With MEAM (force field), we obtain for Mn3Co2 (C2/c) an incompressibility of 167 GPa.